HSE06 hybrid DFT predicts that a C vacancy near the interface of SiO2 on the polar faces of 4H-SiC (model 3) (3.8 Å into the 4H-SiC from interface 1, the Si face, (0001), of 4H-SiC against SiO2, at a site bonded to 4 Si) (remark: one site in one model; this method missed its lab check) has an E_opt(+1 → 0) above EV of 4H-SiC of 2.07 eV, a Franck-Condon shift in the final state of the +1 → 0 charge transition of 0.65 eV, an E_opt(0 → +1) above EV of 4H-SiC of 0.70 eV, a Franck-Condon shift in the final state of the 0 → +1 charge transition of 0.72 eV and a ΔQ (+1/0) of 2.3 amu^½ Å.